DFT results

crystal	space group	system	experimental value	method	remark	result
Ag$_{4}$InBi	F$\bar{4}$3m, #216	neutral In$_\text{Bi}$ defect, 24-atom supercell, elemental reference states	-	N12	doubtful	formation energy E$_{f}$ 0.3 eV
YSeF (yttrium fluoroselenide)	Pnma, #62	P$_\text{Se}$ defect, substituted fraction x = 1/8	-	r2SCAN	-	total spin magnetic moment of the cell 1.002 Bohr magnetons; largest local spin magnetic moment μ$_{spin}$ 0.344 Bohr magnetons
V6AlN	R-3	-	-	PBEsol+DMFT	-	maximum dynamically screened moment of a d shell in the paramagnetic state 0.267 Bohr magnetons; largest instantaneous d-shell magnetic moment 1.900 Bohr magnetons; mass enhancement m*/m 1.390
LiScF4	I41/a	(001) surface, 10.0 Å film	-	r2SCAN+rVV10	-	γ$_{surf}$ 0.7 J m-2
MoGe$_{2}$ (molybdenum digermanide)	P6$_{2}$22, #180	(0001) slab, 11.2 Å thick layer	-	MACE-MPA-0 (machine-learned potential)	-	γ$_{surf}$ 1.1 J m-2
Ti$_{2}$TaAl$_{9}$	C2/m, #12	(100) slab, 13.7 Å thick layer	-	PBEsol	-	work function 4.3 eV
TaRh	P2/m	-	-	optB86b-vdW	doubtful: it includes the strain energy of another functional's geometry	E$_{form}$ -0.4 eV per atom
CuGa$_{4}$AlO$_{8}$	F$\bar{4}$3m, #216	neutral V$_\text{O}$ defect (next to 1 Cu and 3 Ga), periodic cell with 28 atoms	-	r2SCAN+rVV10	-	electronic density of states near the Fermi level (within about 0.4 eV) 0.028 states/eV per atom
2H-molybdenum diselenide	P6$_{3}$/mmc, #194	Au$_\text{Mo}$ defect, 25% Au-doped	-	HSE06+D3(BJ)	-	calculated E$_{LUMO}$ − E$_{HOMO}$ 0.000 eV
NbRhAs2	Pnma	Au substituting for Rh, 1 in 8	-	r2SCAN	-	energy of substitution 1.3 eV
AsTe$_{2}$	P$\bar{3}$m1, #164	(0001) slab, 10.9 Å thick layer	-	PBEsol	-	calculated E$_{g}$ 0.0 eV
LaCuAuGe$_{2}$	I$\bar{4}$m2, #119	(100) slab, 4.3 Å thick layer	-	TM	-	work function 4.0 eV
GeC (germanium carbide)	P4$_{2}$/mnm, #136	-	-	GFN1-xTB (tight binding)	-	effective mass of electrons 0.26 m₀
PtAlO$_{4}$	I4$_{1}$md, #109	neutral V$_\text{Al}$ defect, 24-atom supercell, elemental reference states	-	LDA	doubtful: it includes the strain energy of another functional's geometry	formation energy E$_{f}$ 12.3 eV
Sn5O6	P21/c	-	-	HSE06	-	calculated width of the largest electronic gap close to E$_{F}$ 2.137 eV; calculated E$_{LUMO}$ − E$_{HOMO}$ 2.137 eV
LaPtSiGe	Amm2, #38	-	-	mBEEF	-	E$_{form}$ -1.1 eV per atom
TaCu$_{5}$	P4/mmm, #123	(101) slab, 10.5 Å thick layer	-	PBEsol	-	electronic density of states near the Fermi level (within about 0.2 eV) 0.456 states/eV per atom
In$_{3}$Ga$_{2}$AsSb$_{4}$	Imm2, #44	(100) slab, 6.7 Å thick layer	-	r2SCAN	-	γ$_{surf}$ 0.5 J m-2
Nb$_{2}$Rh$_{2}$InSb	I$\bar{4}$2d, #122	-	-	HSE06	-	calculated E$_{g}$ 0.9 eV
HfZrPd$_{4}$In$_{2}$	P$\bar{6}$m2, #187	-	-	SOGGA	doubtful: it includes the strain energy of another functional's geometry	E$_{form}$ -0.6 eV per atom
Pb$_{2}$CdSTe$_{2}$	P$\bar{3}$m1, #164	(11$\bar{2}$0) slab, 4.3 Å thick layer	-	HSEsol	-	calculated minimum direct band gap 1.938 eV
Sc$_{4}$SiGeO$_{10}$	I$\bar{4}$m2, #119	-	-	MACE-MPA-0 (machine-learned potential)	-	G$_{H}$ 78.35 GPa; VRH-averaged elastic modulus E 200.8 GPa; maximum phonon frequency at Γ (simulation cell) 849.8 1/cm; alloy formation enthalpy from the I41/amd parent compounds Sc$_{2}$SiO$_{5}$ and Sc$_{2}$GeO$_{5}$ 0.049 meV per atom; isotropic Poisson ratio (VRH) 0.281; longitudinal sound speed in the polycrystalline material 8.597 km/s
Zr$_{5}$Pb$_{3}$O	P6$_{3}$/mcm, #193	neutral V$_\text{Zr}$ defect (17-fold site), 36-atom supercell, elemental reference states	-	r2SCAN-L	doubtful: it includes the strain energy of another functional's geometry	formation energy E$_{f}$ 1.0 eV
CaB$_{2}$SnO$_{6}$	R$\bar{3}$, #148	-	a = 4.85 Å (nordenskioldine), density = 4.2 g/cm³ (nordenskioldine, dolomite type, measured specific gravity)	r2SCAN	-	cell parameter a 4.868 angstrom; c 16.11 angstrom; D$_{calc}$ 4.167 g/cm^3; nearest-neighbor distance averaged over all atoms 1.544 angstrom; mean nearest-neighbour (NN) distance of boron for a coordination number of 3 1.376 angstrom
NaZnP	P63/mmc	neutral Kr interstitial, 24-atom cell, from the pure elements	-	PBEsol	-	formation energy E$_{f}$ 2.7 eV
Sn$_{2}$Ge$_{3}$S$_{2}$Se$_{3}$	Cm, #8	-	-	LDA	-	calculated E$_{LUMO}$ − E$_{HOMO}$ 0.175 eV
Mg$_{5}$Pt$_{6}$Ni	Immm, #71	neutral Ni$_\text{Mg}$ defect (site 1 of 3), 36-atom supercell, elemental reference states	-	PET-OMat-S (machine-learned potential)	-	formation energy E$_{f}$ 1.6 eV
ZrTi3O8	Cm	-	-	HSE06	-	mean nearest-neighbour (NN) distance of titanium for a coordination number of 5 1.934 angstrom; mean nearest-neighbour (NN) distance of zirconium for a coordination number of 5 2.037 angstrom
Y$_{3}$RhSi$_{3}$	P$\bar{1}$, #2	neutral Y$_\text{i}$ defect, periodic cell with 28 atoms	-	r2SCAN+SOC	-	electronic density of states near the Fermi level (within about 0.4 eV) 0.488 states/eV per atom
Co$_{11}$NiZn$_{4}$C$_{2}$	I4mm, #107	-	-	PBEsol+DMFT	-	maximum dynamically screened moment of a d shell in the paramagnetic state 0.943 Bohr magnetons; largest instantaneous d-shell magnetic moment 1.612 Bohr magnetons; mass enhancement m*/m 2.337
Hf$_{2}$IrAl$_{3}$	P6$_{3}$/mmc, #194	Pt$_\text{Ir}$ defect, substituted fraction x = 1/6	-	HSE06	doubtful: it includes the strain energy of another functional's geometry	energy of substitution -0.2 eV
MgCuAs	P6$_{3}$mc, #186	(10$\bar{1}$0) slab, 14.2 Å thick layer	-	r2SCAN	-	nearest-neighbor distance averaged over all atoms 2.497 angstrom; film thickness t from the outermost nuclear positions 13.17 angstrom; minimum nearest-neighbour distance 2.326 angstrom